Calculated properties

- (2×2)-O_hcp/Ru(0001) at θ_O = 0.25, surface Ru atom (bonded to O and 9 Ru, and to 2 C and Ru of the adsorbate; 1.0 Å below the adsorbate-free surface's top heavy atom; one of 3 alike) beside intact adsorbed tricarbonyl(1,3-cyclohexadiene)ruthenium, coverage 0.99 per nm²: r²SCAN ΔSCF on r²SCAN+rVV10 geometries (remark: its lab check passed, but had no case like this) core-level Ru 3d5/2 binding energy (from the Fermi level, calibrated to one measured line) 280.20 eV, core-level Ru 3d5/2 binding-energy shift (relative to the substrate's own line) 0.20 eV, initial-state part of the Ru 3d5/2 shift (relative to the substrate's own line) 0.23 eV, final-state (screening) part of the Ru 3d5/2 shift (relative to the substrate's own line) -0.03 eV